Computed values

## a-HfO2 (6.7 OH/nm²), reaction C3H9Si* + H2O → C3H10OSi + H* at a full inhibitor layer of (diethylamino)trimethylsilane (bound by SiMe3(NEt2) + H* → SiC3H9* + C4H11N; 2.5 per nm²), 1.19 nm² periodic slab model
optB88-vdW//r2SCAN+rVV10 results
remark: r2SCAN+rVV10 missed its lab check on layers' densities and losses; one patch of a glass that a learned potential made
transition-state energy relative to the adsorbed state: 2.00 eV
ETS − E(separated reactants): 1.20 eV
ΔEr for forming the adsorbed products from the non-interacting reactants: -0.38 eV
overall reaction energy, separated reactants to separated products: 0.55 eV
energy cost of desorbing the volatile by-product: 0.93 eV

## tetragonal zirconium(IV) oxide, Ce incorporated on the Zr sublattice (CeZr)
r2SCAN with HSE06 band edges results
remark: such peaks were too low in GaN; not checked against measurements
luminescence peak if a centre of charge -1 captures a hole radiatively: 3.06 eV

## boron nitride (BN) (F-43m), Si_B at the (111) CTB, rotation-type twin, total supercell charge +1
DFT-r2SCAN results
silicon Bader net charge at the nearest site to the fault plane: 3.22 e
nearest-neighbour distance of Si at the site closest to the fault plane: 1.684 Å
net atomic charge of Si from Bader analysis, far from the fault: 3.22 e
Si nearest-neighbour distance far from the fault plane: 1.681 Å

## the gas-phase dissociative ionization e⁻ + IrCp(CO)(CNMe) → IrCp(CO) + CNMe⁺ + 2 e⁻, CNMe: methyl isocyanide
B2GP-PLYP-D3(BJ)//ωB97X-D3(BJ) results
remark: not checked against measurements; a ground state's spin is unsure
minimum energy thermochemically required for the reaction at 0 K: 14.57 eV